Calculated properties

Q: What does GGA-PBEsol give for the band of the bend of SiH bonded to three Si (2 modes per cell) at the reacting site after the step SiH4(g) → SiH3* + H* (at the two atoms of one dimer (bare Si and bare Si)) on clean Si(001)-(2×1) surface (2.4 nm² cell) (remark: not checked against measurements; the product may have lower forms)?
A: The infrared intensity (per cell, field normal to the surface) is 0.1 km/mol.

Task: estimate the r2SCAN+rVV10 result for the band of the bend of OH bonded to two Hf (mixed with the skeletal bend at OH bonded to two Hf; symmetric Hf-O stretch of OH bonded to two Hf; the 5th highest in wavenumber of 5 such; 2 modes per cell) at the reacting site after the step O-H* + HfBr4 → O-HfBr3* + HBr on hydroxylated m-HfO2(-111) with 2.3 terminal and 2.3 bridging OH groups per nm² (1.3 nm² cell) (remark: not checked against measurements; the product may have lower forms; less sure, as it couples to atoms that were held).
Answer: infrared intensity (per cell, field normal to the surface) 13 km/mol

Q: What does GGA-PBEsol give for the band of the bend of OH bonded to Ga and In (the highest in wavenumber of 3 such; one mode per cell) on amorphous InGaZnO4 surface carrying 6.9 × 10¹⁴ OH/cm² (1.2 nm² cell) (remark: not checked against measurements; one small patch, and a learned potential made the glass; rough, from few k-points)?
A: The infrared intensity (per cell, summed over both in-plane directions) is 130 km/mol.

Task: estimate the rev-vdW-DF2 result for the band of the torsion of OH bonded to Si (2 modes per cell) at the reacting site after the step O-H* + Hf(OMe)4 → O-Hf(OMe)3* + MeOH on hydroxylated α-cristobalite SiO2(101) (single silanols, 4.9 OH/nm²) (1.6 nm² cell) (remark: not checked against measurements; the product may have lower forms).
Answer: infrared intensity (per cell, field normal to the surface) 13 km/mol

Q: What does rev-vdW-DF2 give for the band of the symmetric C-H stretch of CH3 bonded to C (one mode per cell) at the reacting site before the step Et* + H* → C2H6 (earlier: C2H6 dissociates at a bond to H) on bare Ru(0001) (1.0 nm² cell) (remark: not checked against measurements)?
A: The infrared intensity (per cell, field normal to the surface) is 14 km/mol.

Q: What does rev-vdW-DF2 give for the band of the antisymmetric deformation of CH3 bonded to Si (4 modes per cell) at the reacting site after the step N-H* + SiMe3(NMe2) → N-SiMe2(NMe2)* + CH4 on β-Si3N4(0001) with 6.0 NH2/nm² and 6.0 NH/nm² (1.5 nm² cell) (remark: not checked against measurements; the product may have lower forms)?
A: The infrared intensity (per cell, field normal to the surface) is 3.9 km/mol.

Task: estimate the r2SCAN+rVV10 result for the band of the rock of CH3 bonded to Si (the lower in wavenumber of 2 such; 2 modes per cell) at the reacting site after the step C-H* + SiMe3(NMe2) → C-SiMe3* + HNMe2 on H-terminated diamond(111) (one H per surface C atom) (0.9 nm² cell) (remark: not checked against measurements; the product may have lower forms).
Answer: infrared intensity (per cell, field normal to the surface) 0.0 km/mol

Q: What does rev-vdW-DF2 give for the band of the O-H stretch of OH bonded to Hf and Zr (one mode per cell) at the reacting site after the step O-H* + HfCl4 → O-HfCl3* + HCl on hydroxylated (-111) face of monoclinic-phase ZrO2 with bridge-bonded OH at an areal density of 4.5 nm⁻² (1.3 nm² cell) (remark: not checked against measurements; the product may have lower forms)?
A: The infrared intensity (per cell, field normal to the surface) is 1.8 km/mol.

Task: estimate the rev-vdW-DF2 result for the band of the rock of SiH3 bonded to Ge (2 modes per cell) at the reacting site before the step SiH3* → SiH* + H2(g) (at two bonded surface atoms (Ge-SiH3 and Ge-H)) on otherwise H-covered Ge(110) (1.4 nm² cell) (remark: not checked against measurements).
Answer: infrared intensity (per cell, field normal to the surface) 1.6 km/mol

Task: estimate the rev-vdW-DF2 result for the band of the N-H stretch of NH bonded to Al and Hf (one mode per cell) at the reacting site after the step N-H* + Hf(NMe2)4 → N-Hf(NMe2)3* + HNMe2 on AlN(10-10) with 1 ML NH2 atop surface Al and 1 ML H atop surface N (one per site) (0.9 nm² cell) (remark: not checked against measurements; the product may have lower forms).
Answer: infrared intensity (per cell, field normal to the surface) 0.9 km/mol

Q: What does GGA-PBEsol give for the band of the bend of SiH bonded to two Ge and Si (2 modes per cell) at the reacting site after the step SiH2Cl2(g) → SiHCl2* + H* (at the two atoms of one dimer (bare Si and bare Si)) on clean Si0.25Ge0.75(001)-2×1 (2.5 nm² cell) (remark: not checked against measurements; the product may have lower forms; rough, from few k-points)?
A: The infrared intensity (per cell, summed over both in-plane directions) is 760 km/mol.

Task: estimate the r2SCAN+rVV10 result for the band of the C-H stretch of CH bonded to C and Si (2 modes per cell) at the reacting site after the step C2H2(g) → C2H2* (at the two atoms of one dimer (bare Si and bare Si)) on otherwise H-covered 3C-SiC(001)-2×1 (1.5 nm² cell) (remark: not checked against measurements; the product may have lower forms).
Answer: infrared intensity (per cell, field normal to the surface) 21 km/mol

Q: What does r2SCAN+rVV10 give for the band of the bend of OH bonded to two Al (the 3rd highest in wavenumber of 4 such; 2 modes per cell) at the reacting site after the step O-H* + MoOCl4 → O-MoOCl3* + HCl on hydroxylated α-Al2O3(0001), with 15.3 bridging OH per nm² (1.4 nm² cell) (remark: not checked against measurements; the product may have lower forms; less sure, as it couples to atoms that were held)?
A: The infrared intensity (per cell, field normal to the surface) is 37 km/mol.

Q: What does r2SCAN+rVV10 give for the band of the twist of SiH2 bonded to two Si (mixed with the wag of SiH2 bonded to two Si; one mode per cell) at the reacting site after the step Si2H6(g) → Si2H5* + H* (at the two atoms of one dimer (bare Si and bare Si)) on clean Si0.75Ge0.25(001)-2×1 (2.4 nm² cell) (remark: not checked against measurements; this method's intensities are noisy on Si and Ge, and weak ones by twofold or more; the product may have lower forms)?
A: The infrared intensity (per cell, field normal to the surface) is 0.2 km/mol.

Q: What does r2SCAN+rVV10 give for the band of the antisymmetric Mo-O stretch of O bonded to In and Mo (2 modes per cell) at the reacting site after the step O-H* + MoO2Cl2 → O-MoO2Cl* + HCl on hydroxylated bixbyite In2O3(111), with 3.4 bridging OH per nm² (1.8 nm² cell) (remark: not checked against measurements; the product may have lower forms)?
A: The infrared intensity (per cell, field normal to the surface) is 5.4 km/mol.

Q: What does GGA-PBEsol give for the band of the antisymmetric Ge-H stretch of GeH3 bonded to Si (one mode per cell) at the reacting site after the step GeH4(g) → GeH3* + H* (at the two atoms of one dimer (bare Si and bare Si)) on clean Si0.5Ge0.5(001)-2×1 (2.5 nm² cell) (remark: not checked against measurements; the product may have lower forms)?
A: The infrared intensity (per cell, field normal to the surface) is 2.2 km/mol.